First-principles data

the gas-phase dissociative electron attachment e⁻ + CoCp(vtms) → Co(vtms)⁻ + Cp (vtms: vinyltrimethylsilane) was studied in PBE0-D3(BJ)//ωB97X-D3(BJ) (remark: not checked against measurements; a ground state's spin is unsure), where its thermochemical threshold energy at 0 K equals 3.40 eV.
Within r2SCAN-D4//ωB97X-D3(BJ), the gas-phase dissociative electron attachment e⁻ + CrO2(OH)(OiPr) → CrO2(OiPr) + OH⁻ (remark: not checked against measurements; the double hybrid and the other functionals disagree) is found to have a thermochemical threshold energy at 0 K of 2.20 eV.
Within r2SCAN-D4//ωB97X-D3(BJ), the gas-phase ion-pair formation e⁻ + Ge(hmds)(OH) → Ge(OH)⁺ + hmds⁻ + e⁻ (hmds: bis(trimethylsilyl)amido) (remark: not checked against measurements) is found to have a thermochemical threshold energy at 0 K of 8.25 eV.
Within CCSD(T)//ωB97X-D3(BJ), the gas-phase dissociative ionization e⁻ + BMe2(OPh) → BMe2⁺ + OPh + 2 e⁻ (remark: not checked against measurements) is found to have a thermochemical threshold energy at 0 K of 11.21 eV.
Within PBE0-D3(BJ)//ωB97X-D3(BJ), the gas-phase dissociative electron attachment e⁻ + Y(iPr)Cl2 → Y(iPr)Cl + Cl⁻ (remark: not checked against measurements) is found to have a thermochemical threshold energy at 0 K of 1.78 eV.
the gas-phase dissociative electron attachment e⁻ + Te(NH2)(NHtBu) → Te(NH2) + NHtBu⁻ was studied in B2GP-PLYP-D3(BJ)//ωB97X-D3(BJ) (remark: not checked against measurements), where its thermochemical threshold energy at 0 K equals 1.42 eV.
the gas-phase dissociative ionization e⁻ + AcOtBu → (CH3)3COCO⁺ (as loosely held pieces) + CH3 + 2 e⁻ (parent molecule: tert-butyl acetate) was studied in CCSD(T)//ωB97X-D3(BJ), where its thermochemical threshold energy at 0 K equals 9.72 eV.
the gas-phase ion-pair formation e⁻ + PdCl2(cod) → PdCl(cod)⁺ + Cl⁻ + e⁻ (cod: 1,5-cyclooctadiene) was studied in PBE0-D3(BJ)//ωB97X-D3(BJ) (remark: not checked against measurements), where its thermochemical threshold energy at 0 K equals 6.38 eV.
the gas-phase dissociative electron attachment e⁻ + MgCp(tBu) → MgCp⁻ + tBu was studied in PBE0-D3(BJ)//ωB97X-D3(BJ) (remark: not checked against measurements), where its thermochemical threshold energy at 0 K equals 0.99 eV.
the gas-phase dissociative electron attachment e⁻ + PdCl2(tmeda) → PdCl(tmeda)⁻ (rearranged) + Cl (tmeda: tetramethylethylenediamine) was studied in ωB97M-V//ωB97X-D3(BJ) (remark: not checked against measurements), where its thermochemical threshold energy at 0 K equals 2.39 eV.
Within ωB97M-V//ωB97X-D3(BJ), the gas-phase DEA pathway from AsCl₂(NiPr₂) to the fragment anion NiPr₂⁻ and its neutral counterpart AsCl₂ (remark: not checked against measurements) is found to have a thermochemical threshold energy at 0 K of 1.80 eV.
the gas-phase dissociative electron attachment e⁻ + Te(tBu)Cl → Te(tBu) + Cl⁻ was studied in r2SCAN-D4//ωB97X-D3(BJ) (remark: not checked against measurements), where its thermochemical threshold energy at 0 K equals -0.83 eV.